Computed values

With r2SCAN, we obtain for O substituting for N in Zr4AlN2 (space group Cmcm) (1 in 8) a ΔE_sub of -1.55 eV.